Compound, Symmetry, System, Method, Remark, Result
Sr2ZrCP4, C2/m, -, DFT-PBE, -, density 3.762 g/cm³; mean distance to the nearest neighbour 2.490 Å; lattice constant a 12.49 Å; lattice constant b 3.774 Å; lattice constant c 7.549 Å; β of the conventional cell 93.41 °
GaInPAs, #156, "biaxial ε_∥ = -0.8%, (0001) plane", DFT-PBEsol, without LO-TO splitting, highest zone-center phonon 320 cm-1
Ti3CN2, #164, "biaxial ε_∥ = +1.5%, (0001) plane", GFN1-xTB (tight binding), -, volume 9.6 Å³/atom
GaAlSb2, Pmc21, +1.8% shear strain between [100] and [010], DFT-PBE, -, energy relative to the unstrained cell 0.906 meV/atom; shear stress 0.532 GPa
Zr2Sn3O10, Cmmm, -, AM05, -, hole mass (harmonic mean over directions) 1.819 m_e
InSi2VO8, #119, -, DFT-HSE06, -, computed band gap 2.52 eV
TiPtS4, P-3m1, -, LDA+SOC, -, density of states within about 0.2 eV of the Fermi level 0.232 states/eV per atom
SbAs, P21/m, -, DFT (LDA), doubtful: it includes the strain energy of another functional's geometry, energy relative to the R3m order 74.75 meV/atom